* amorphous InGaZnO4 with a low mass density of 4.75 g cm⁻³, In atom (neighbours O at 2.10, 2.11, 2.12, 2.14 and 2.15 Å; nearest metal In at 3.09 Å), quenched structure 7, no defects: HSE06 ΔSCF on r²SCAN geometries (remark: not checked against measurements; a learned potential made the glass) In 3d chemical shift in binding energy, referenced to the average of all In sites in the defect-free film -0.35 eV